Simulation summary

* MoO2FCl⁻(g) → MoO2Cl⁻(g) + F(g): ωB97M-V//ωB97X-D3(BJ) (remark: not checked against measurements; a ground state's spin is unsure) 0 K dissociation energy 5.41 eV
* surface reaction WOCl4(ads) + Si(CH3)3(ads) → WOCl3(ads) + SiCl(CH3)3(ads) on W(110): rev-vdW-DF2 (remark: this method puts whole depositions too far uphill) energy of reaction with all species adsorbed separately 0.30 eV
* F at the Σ5 (210)[001] symmetric tilt grain boundary of Rh (fcc), interstitial, 3.1 solute atoms per nm²: r2SCAN meta-GGA (remark: the solute changed the boundary's structure) shortest F–Rh interatomic distance 2.18 Å, net atomic charge of the F solute from Bader analysis -0.69 e, extra boundary-normal displacement of the grains compared with the clean boundary (positive = expansion) 0.27 Å
* disordered RuO2 on Ru(0001) with an OH density of 3.8 nm⁻² (ruthenium native-oxide model), reaction O-H* + Hf(NMe2)4 → O-Hf(NMe2)3* + HNMe2 (Hf(NMe2)4 = tetrakis(dimethylamido)hafnium) at a full inhibitor layer of (dimethylamino)trimethylsilane (bound by SiMe3(NMe2) + H* → SiC3H9* + C2H7N; 2.5 per nm²), 1.57 nm² cell: rev-vdW-DF2//r²SCAN+rVV10 (remark: not checked against measurements; a surface atom is drawn up, over an unknown barrier; its electronic state is in doubt; one patch of a glass that a learned potential made; the top may be a constrained point on the way into the layer) transition-state level, with the zero of energy at the separated reactants 0.61 eV, shift of the transition-state energy by the inhibitor, inhibited less uninhibited surface, each at its best site 3.40 eV
* the 180° domain wall on (10-10) in wurtzite SiC, the zigzag inversion boundary IDB*, at +2% biaxial strain across the polar axis: r²SCAN+rVV10 (remark: this method missed its lab check) dilation across the domain wall 3 pm
* gas-phase reaction InH2(iPr) → InH + C3H8: ωB97M(2)//ωB97M-V (remark: not checked against measurements; a structure keeps a stray imaginary mode; a lower saddle may have been missed) Δ‡H at 298 K (one step) 230.6 kJ/mol
* gaseous B(NH2), name: amidoboron: ωB97X-D3(BJ) Hirshfeld charge q(B) -0.05 e, Hirshfeld fragment charge of the amide (NH2) ligand 0.05 e
* amorphous In-Ga-Zn-O (In:Ga:Zn = 3:2:1), Ga atom (bonded to 5 O; 2.70 Å from the defect) at interstitial H (charge -1; as H on metal; nearest metals In at 1.7 Å, In at 2.0 Å, Ga at 2.6 Å, Ga at 2.7 Å and Ga at 3.5 Å): HSE06 on r²SCAN geometries (remark: such values missed their lab check; a learned potential made the glass; usually not the lowest form at this charge) gallium-71 quadrupolar coupling C_Q -26.2 MHz